Calculated properties

According to r²SCAN, H trapped at a vacancy of Si in Mo3Si (Pm-3n) (H next to 3 Mo) has a Bader charge of H of -0.37 e and a Bader volume of H of 4.7 Å³.
According to r²SCAN, H interstitial in 1:1:2 (In:Ga:Zn) amorphous In-Ga-Zn oxide (q = 0, H–Zn = 1.75 Å, nearest O at 2.28 Å from H) (remark: a learned potential made the glass) has a Bader charge of H of -0.13 e.
At the r²SCAN level, one H sitting in an O vacancy of amorphous Ga-Zn oxide having Ga:Zn = 2:1 (two H–Ga bonds (1.66 Å, 1.79 Å), first O neighbour of H at 2.52 Å, defect in the 0 charge state) (remark: a learned potential made the glass) shows a Bader charge of H of -0.43 e.
According to r²SCAN (VASP), interstitial H at the intrinsic stacking fault on (111) in InAs (F-43m) (charge +1) has a Bader charge of H (on the lowest site in the fault) of -0.3 e, a shortest H-As distance (on the lowest site in the fault) of 1.532 Å, a Bader charge of H (far from the fault) of -0.3 e and a shortest H-As distance (far from the fault) of 1.531 Å.
At the r²SCAN level, one additional H atom incorporated in an amorphous Ni50Zr50 matrix (single supercell, lowest-energy position, d(Zr) = 2.05, 2.08, 2.10, 2.19 Å) (remark: a learned potential made the glass) shows a Bader charge of H of -0.77 e, a rough partial volume of H of 1.3 Å³ and a largest displacement of a host atom (one of Ni) of 0.08 Å.
According to r²SCAN, an O vacancy holding one H in amorphous In-Ga oxide (In:Ga = 1:2) (charge 0, with H bonded to Ga at 1.70 Å, In at 1.83 Å, and 2.25 Å from the nearest O) (remark: a learned potential made the glass) has a Bader charge of H of -0.43 e.
According to r²SCAN, H interstitial in 3:1:1 (In:Ga:Zn) amorphous In-Ga-Zn oxide (total charge 0, r(H–Zn) = 1.72 Å, r(H–In) = 1.89 Å, r(H···O) = 2.49 Å to the nearest O) (remark: a learned potential made the glass) has a Bader charge of H of -0.28 e.
At the r²SCAN level, interstitial H in amorphous InGaZnO4 of low density (5.24 g/cm³) (charge 0, with H bonded to Zn at 1.74 Å, Zn at 1.76 Å, and 2.39 Å from the nearest O) (remark: a learned potential made the glass) shows a Bader charge of H of -0.18 e.
At the r²SCAN level, H migration by the interstitial mechanism in Nb2N (P-31m) (at the highest saddle for diffusion within the (001) plane, H next to 3 Nb and 1 N) shows a Bader charge of H of -0.61 e and a Bader volume of H of 4.4 Å³.
According to r²SCAN, hydrogen-occupied oxygen vacancy (one H) in amorphous In2O3 (two H–In bonds (1.85 Å, 1.93 Å), first O neighbour of H at 2.47 Å, defect in the 0 charge state) (remark: a learned potential made the glass) has a Bader charge of H of -0.43 e.
According to r²SCAN, H bound to the Ni vacancy in Ni2Al3 (No. 164) (H adjacent to 2 Al) has a Bader charge of H of -0.88 e and a Bader volume of H of 9.1 Å³.
At the r²SCAN level, substitutional hydrogen on an oxygen site, H_O, in amorphous indium gallium zinc oxide (In:Ga:Zn = 3:1:2) (two H–In bonds (1.84 Å, 2.25 Å), first O neighbour of H at 2.70 Å, defect in the 0 charge state) (remark: a learned potential made the glass) shows a Bader charge of H of -0.42 e.
At the r²SCAN level, H migration by the interstitial mechanism in RhSi (Pnma) (at the highest saddle for diffusion along [010], H next to 1 Rh and 2 Si) shows a Bader charge of H of -0.10 e and a Bader volume of H of 3.0 Å³.
At the r²SCAN level, an O vacancy holding one H in amorphous In-Ga-Zn oxide (In:Ga:Zn = 2:3:1) (charge 0, with H bonded to Ga at 1.62 Å, In at 2.07 Å, and 2.35 Å from the nearest O) (remark: a learned potential made the glass) shows a Bader charge of H of -0.49 e.
According to r²SCAN, H trapped at a vacancy of Ti in Ti2CN (I41/amd) (H next to 1 C) has a Bader charge of H of 0.16 e and a Bader volume of H of 3.2 Å³.
At the r²SCAN level, hydrogen-occupied oxygen vacancy (one H) in amorphous Ga2O3 (two H–Ga bonds (1.62 Å, 2.12 Å), first O neighbour of H at 2.60 Å, defect in the 0 charge state) (remark: a learned potential made the glass) shows a Bader charge of H of -0.45 e.
At the r²SCAN level, H interstitial migration in Ag (No. 225) (H in 3-fold Ag coordination at the rate-determining saddle point for three-dimensional diffusion) shows a Bader charge of H of -0.15 e and a Bader volume of H of 3.6 Å³.
At the r²SCAN level, one additional H atom incorporated in an amorphous Pd80Si20 matrix (one structural model, bottleneck (highest saddle) of the easiest percolating pathway, distances to Pd: 1.70, 1.71, 1.81 Å) (remark: a learned potential made the glass) shows a Bader charge of H of -0.10 e, a rough partial volume of H of 4.8 Å³ and a largest displacement of a host atom (one of Pd) of 0.16 Å.
At the r²SCAN level, one H sitting in an O vacancy of amorphous Ga-Zn oxide having Ga:Zn = 1:1 (two H–Zn bonds (1.58 Å, 1.71 Å), first O neighbour of H at 2.51 Å, defect in the 0 charge state) (remark: a learned potential made the glass) shows a Bader charge of H of -0.40 e.
According to r²SCAN, one H sitting in an O vacancy of amorphous In-Ga oxide having In:Ga = 1:1 (q = 0, H–Ga = 1.57 Å, nearest O at 2.61 Å from H) (remark: a learned potential made the glass) has a Bader charge of H of -0.41 e.
At the r²SCAN level, H bound to the Ta vacancy in Ta2C (No. 164) (H adjacent to 3 Ta) shows a Bader charge of H of -0.58 e and a Bader volume of H of 6.8 Å³.
According to r²SCAN, one H sitting in an O vacancy of amorphous In-Zn oxide having In:Zn = 1:3 (two H–Zn bonds (1.61 Å, 1.66 Å), first O neighbour of H at 2.56 Å, defect in the 0 charge state) (remark: a learned potential made the glass) has a Bader charge of H of -0.41 e.
According to r²SCAN, H in an interstitial site at the coherent twin boundary with (111) twin plane in C (No. 227) (defect charge of +1) has a Bader charge of H (on the lowest site in the fault) of -0.05 e, a distance from H to its nearest atom (on the lowest site in the fault) of 1.129 Å, a Bader charge of H (far from the fault) of -0.05 e and a distance from H to its nearest atom (far from the fault) of 1.128 Å.
According to r²SCAN, H trapped at a vacancy in Al (Fm-3m) (H next to 3 Al) has a Bader charge of H of -0.98 e and a Bader volume of H of 8.9 Å³.
According to r²SCAN, one H sitting in an O vacancy of amorphous Ga-Zn oxide having Ga:Zn = 1:5 (two H–Zn bonds (1.71 Å, 1.72 Å), first O neighbour of H at 2.60 Å, defect in the 0 charge state) (remark: a learned potential made the glass) has a Bader charge of H of -0.47 e.
At the r²SCAN level, H migration by the interstitial mechanism in Zr (P63/mmc) (at the highest saddle for diffusion in three dimensions, H next to 3 Zr) shows a Bader charge of H of -0.84 e and a Bader volume of H of 6.7 Å³.
At the r²SCAN level, H interstitial migration in WN (No. 221) (highest-energy TS for 3D migration, H coordination: 3 N + 3 W) shows a Bader charge of H of 0.00 e and a Bader volume of H of 2.5 Å³.
At the r²SCAN level, interstitial H in amorphous In-Zn oxide (In:Zn = 1:2) (charge 0, with H bonded to Zn at 1.68 Å, In at 2.39 Å, and 2.44 Å from the nearest O) (remark: a learned potential made the glass) shows a Bader charge of H of -0.22 e.
At the r²SCAN level, H bound to the Ir vacancy in IrO2 (No. 136) (H adjacent to 1 O) shows a Bader charge of H of 0.71 e and a Bader volume of H of 1.5 Å³.
According to r²SCAN, cleavage fracture along a (111) sheet of H_i defects in Pt (No. 225) (1 H per 4 primitive in-plane unit cells (planar density 3.72 × 10¹⁴ cm⁻²), electrically neutral cell, cleaved between layers initially 2.27 Å apart, H on the relaxed fracture surface) (remark: a lower, probably false magnetic state was set aside) has a Bader charge of H of 0.04 e, a shortest H-Pt distance of 1.539 Å and a height of H above the outermost host atom of 1.54 Å.
At the r²SCAN level, H bound to the Al vacancy in RuAl (No. 221) (H adjacent to 1 Ru and 1 Al, one Ru_Al antisite formed by Ru vacating its own site) shows a Bader charge of H of -0.44 e and a Bader volume of H of 5.6 Å³.
At the r²SCAN level, H trapped at a vacancy of C in Ti2AlC (P63/mmc) (H next to 6 Ti) shows a Bader charge of H of -0.80 e and a Bader volume of H of 7.0 Å³.